First-principles data

LaMn2Si2B [P4/mmm]
functional: r²SCAN
Vzz(La): -8.83 ×10²¹ V/m²
ηQ(La): 0.00
magnitude of e²qQ/h at the La site: 44.0 MHz
maximum lanthanum nuclear quadrupole resonance (NQR) frequency: 9.43 MHz
Vzz(Mn): -7.36 ×10²¹ V/m²
ηQ(Mn): 0.21

Pd8Cu2S [Immm]
functional: r²SCAN
unscreened plasma frequency: 3.45 eV
vF,rms: 3.21 ×10⁵ m/s
ρ·λ: 15.3 ×10⁻¹⁶ Ω m²
smallest intraband plasma frequency: 3.16 eV
maximum Drude plasma frequency: 3.76 eV
figure of merit ρλ along the optimal transport axis: 15.0 ×10⁻¹⁶ Ω m²

CuNi2Te4 [Fd-3m]
functional: r²SCAN
tellurium 5p occupation number per atom: 4.3
centre of gravity of the occupied Te 5p states with respect to the Fermi energy: -3.68 eV

Zr3CoC [Cmcm]
functional: r²SCAN
heat of formation: -0.50 eV/atom

Zr3CTe3 [P2_1/m]
functional: r²SCAN
average Zr Bader charge: 1.69 e
average C Bader charge: -2.25 e
average Te Bader charge: -0.94 e

Ag2PoSe3 [C2/c]
functional: r2SCAN+rVV10
g(EF): 0.14 per eV per atom

GaPaMoO6 [P42nm]
functional: r²SCAN
Mo–O nearest-neighbor distance: 1.91 Å
Ga–O nearest-neighbor distance: 1.92 Å
Pa–O nearest-neighbor distance: 2.13 Å

rubidium 2-thiobarbiturate [C2/m]
functional: r²SCAN
r²SCAN energy gap without spin-orbit interaction: 3.24 eV

Mn3Si4 [I4/mmm]
functional: r²SCAN
unscreened plasma frequency: 2.87 eV
vF,rms: 2.81 ×10⁵ m/s
ρ·λ: 19.4 ×10⁻¹⁶ Ω m²
smallest intraband plasma frequency: 1.26 eV
maximum Drude plasma frequency: 3.40 eV
figure of merit ρλ along the optimal transport axis: 14.1 ×10⁻¹⁶ Ω m²

barium indium niobium oxide Ba4InNb3O12 [Im-3m]
functional: r²SCAN
local magnetic moment on Nb: 0.31 Bohr magnetons

sodium thallium gallium bromide Na2TlGaBr4 [P2/m]
functional: HSE
computed band gap: 3.48 eV

V5Mo [Cmmm]
functional: r²SCAN
cell volume per atom: 13.7 Å³/atom